DFT results

r2SCAN+rVV10 predicts that a neutral antimony vacancy (V_Sb) in monoclinic Sb3Te2S2 [C2/m, monoclinic] (under antimony-rich conditions) has an E_form of -1.33 eV. r2SCAN+U+rVV10 gives triclinic CuCrO4 [P-1, triclinic] an atomic volume of 11.6 Å^3/atom. r2SCAN gives a (111)-oriented surface of tetragonal LiNi2Ga3 [P4/mmm, tetragonal] (spin polarization neglected) a surface energy of 1.05 J m⁻². r2SCAN+U predicts that CuBO2 [I-42d] has a calculated E_g (direct) of 2.27 eV. r2SCAN+rVV10 predicts that delafossite CuGaO2 [R-3m] has a calculated density of 6.36 g cm⁻³, a decomposition energy ΔE_d (compound minus competing phases) of -10 meV per atom and a cohesive energy (E_coh) of 4.77 eV atom⁻¹. When it is measured, the density is 6.034 g/cm³ (X-ray). r2SCAN+rVV10 gives rhombohedral InAlGe2Se2 [R3m, rhombohedral] a bulk modulus B of 37 GPa. r2SCAN predicts that WB6O12 [R-3] has an atomic volume of 10.6 Å^3/atom. r2SCAN predicts that a (010)-oriented surface of orthorhombic ScHf2N [C2221, orthorhombic] has a surface energy of 1.77 J m⁻². HSE06 gives orthorhombic CuReO4 [Cmcm, orthorhombic] a calculated bandgap of 1.80 eV. HSE06 predicts that BiCuCl4 [P4122] has a calculated bandgap of 2.88 eV. r2SCAN gives Ba3MgCdAs2Se2 [R3m] an electronic part of the relative permittivity at the r²SCAN level of 6.91. r2SCAN+rVV10 gives tetragonal ordered Ba0.2Sr0.8O [I4/m, tetragonal] a bulk modulus B of 92 GPa. r2SCAN predicts that orthorhombic K2Th2Se5 [Cmc21, orthorhombic] has a G of 10 GPa and an elastic modulus (E) of 28 GPa. r2SCAN predicts that a neutral oxygen vacancy (V_O) in triclinic Ca2PbSnSi2O10 [P-1, triclinic] has a total magnetic moment change ΔM upon vacancy formation of 0.00 μB. r2SCAN gives monoclinic Tl4Nb2S11 [C2, monoclinic] an E_f of -0.64 eV atom⁻¹. r2SCAN predicts that trigonal Hf9Zr12N22 [P-3m1, trigonal] has an E_f of -1.90 eV atom⁻¹. r2SCAN+rVV10 predicts that monoclinic Mg2ZnO3 [C2/m, monoclinic] has a bulk modulus B of 178 GPa. r2SCAN+rVV10 gives orthorhombic CsKAl6O4N4 [C222, orthorhombic] a decomposition energy ΔE_d (compound minus competing phases) of 149 meV per atom. HSE06 predicts that monoclinic Sc7HfV7O29(CO3) [Cm, monoclinic] has a magnetization M of 0.00 Bohr magnetons per atom. r2SCAN+rVV10 gives trigonal PbGeTeO6 [P312, trigonal] a G of 54 GPa and an elastic modulus (E) of 142 GPa. r2SCAN predicts that a (11-1)-oriented surface of monoclinic Sc3Zr4Ir4Cu3Sn3Sb4 [C2, monoclinic] (remark: may be polar) has a surface energy of 1.71 J m⁻². r2SCAN+U+rVV10 predicts that rhombohedral Co3Mn4O14 [R3, rhombohedral] (remark: the magnetic order is undecided) has a maximum on-site magnetic moment of 2.67 μB, a saturation magnetization of 0.71 T and an energetic preference for ferromagnetism over the lowest-lying alternative ordering of 0.0 meV per magnetic atom. r2SCAN gives CoMnV5N7 [P3m1] a magnetization M of 0.02 Bohr magnetons per atom. r2SCAN predicts that hexagonal RbHf8Nb3N12 [P-6m2, hexagonal] has an E_f of -1.62 eV atom⁻¹.